[r2SCAN linear response, Monte Carlo] Tl2CoPdCl6 (space group P4/mmm): Néel temperature from linear-response theory = 558 K